At the RPBE level, MgO2 in R-3m shows a formation enthalpy of -1.49 eV atom⁻¹. In experiments on MgO2 (Pa-3), the formation enthalpy is -148.9 kcal/mol, or -2.152 eV/atom (298 K).
At the revPBE level, PtPdNi₂Si₄ (platinum palladium nickel silicide) in Pm, monoclinic shows a formation enthalpy of -0.47 eV atom⁻¹.
According to vdW-DF, intermetallic Zn₅Sn₇ in I4mm, tetragonal has a formation enthalpy of 0.16 eV atom⁻¹.
At the DFT-PBEsol level, ZrCrN₂ (zirconium chromium nitride) in P6̄, hexagonal (remark: doubtful) shows a formation enthalpy of -0.93 eV atom⁻¹.
At the DFT-r2SCAN level, Ag₂AlGaTe₄ (silver aluminum gallium telluride) in I4̄, tetragonal shows a formation enthalpy of -0.39 eV atom⁻¹.
At the DFT-PBEsol level, diniobium pentoxide (Nb₂O₅) in I4/mmm, tetragonal shows a formation enthalpy of -2.56 eV atom⁻¹. Measurements on Nb2O5 (phase not stated) find a formation enthalpy of -2.8218 eV/atom.
According to MACE-MPA-0 (machine-learned potential), BaSrZrTiO6 in Pmmm has a formation enthalpy of -3.29 eV atom⁻¹.
According to DFT-PBEsol, ZrTiN₂ (zirconium titanium nitride) in P6̄m2, hexagonal (initialized in the P6̄m2 phase) (remark: doubtful: it includes the strain energy of another functional's geometry) has a formation enthalpy of -1.84 eV atom⁻¹.